Simulation summary

rev-vdW-DF2 run on orthorhombic TaNb2WSe8 (tantalum niobium tungsten selenide) in Pmm2 finished: ΔHf = -0.76 eV per atom
WC run on cubic Sr2NiTaO6 (strontium nickel tantalum oxide) in Fm-3m (remark: doubtful: it includes the strain energy of another functional's geometry) finished: ΔHf = -2.64 eV per atom
r²SCAN+rVV10 run on tetragonal TiNbSb (titanium niobium antimonide) in I4mm (remark: doubtful: it includes the strain energy of another functional's geometry) finished: ΔHf = -0.40 eV per atom
rev-vdW-DF2 run on monoclinic Ti2CdBr4 (titanium cadmium bromide) in C2/m finished: ΔHf = -1.12 eV per atom
LDA run on MgCd2Hg2Te5 in C2/m (remark: doubtful: it includes the strain energy of another functional's geometry) finished: ΔHf = -0.27 eV per atom
RPA@r²SCAN run on 2H-niobium(IV) selenide (remark: doubtful: a label or description may not fit the structure that was computed) finished: ΔHf = -0.94 eV per atom
r2SCAN run on tetragonal AgCu2SnSe4 (silver copper tin selenide) in I-42m finished: ΔHf = -0.31 eV per atom
rev-vdW-DF2 run on TaW7 in Cmmm finished: ΔHf = -0.05 eV per atom
WC run on hexagonal Ga1 H1 Na1 P1 in P63mc (remark: doubtful: it includes the strain energy of another functional's geometry) finished: ΔHf = -0.36 eV per atom
r2SCAN run on Pt2Ni3IrAl6 in Amm2 finished: ΔHf = -0.84 eV per atom
HSE06 run on orthorhombic Zr2ZnO (zirconium zinc oxide) in Cmcm finished: ΔHf = -1.40 eV per atom
HSE06 run on rhombohedral Mg-Mn-Co compound MgMnCo2 in R-3m (remark: doubtful) finished: ΔHf = 0.00 eV per atom
PET-MAD-S 1.6 (machine-learned potential) run on HfZnBi in I4/mmm finished: ΔHf = -0.22 eV per atom
WC run on CaBi2NbO6 in R3 (remark: doubtful: it includes the strain energy of another functional's geometry) finished: ΔHf = -2.04 eV per atom
r²SCAN+rVV10 run on rhombohedral Se8 Te3 W1 in R-3m finished: ΔHf = -0.05 eV per atom
LDA run on tetragonal CaHfN2 (calcium hafnium nitride) in P4/nmm finished: ΔHf = -1.74 eV per atom
r²SCAN+rVV10 run on trigonal CsNiRhCl6 (cesium nickel rhodium chloride) in P-31m finished: ΔHf = -1.19 eV per atom
MACE-MPA-0 (machine-learned potential) run on Pb2ZrTiO6 in P4mm finished: ΔHf = -2.51 eV per atom
MACE-MPA-0 (machine-learned potential) run on triclinic ordered Sr0.5Ca0.5Ge2O5 in P1 finished: ΔHf = -2.22 eV per atom
PBEsol run on monoclinic SnBiSe2 (tin bismuth selenide) in P21/m finished: ΔHf = -0.32 eV per atom
RPA@r²SCAN run on orthorhombic ordered YSc0.5In0.5N2 in Cmmm finished: ΔHf = -1.40 eV per atom
r2SCAN run on tetragonal W-Cu-Pt-Au compound W2Cu5Pt7Au2 in I-42m finished: ΔHf = -0.07 eV per atom
PBEsol run on Ni2Mn in P-3m1 (remark: not the ground state) finished: ΔHf = 0.08 eV per atom
PET-MAD-S 1.6 (machine-learned potential) run on TaIrGe in P-42m finished: ΔHf = -0.41 eV per atom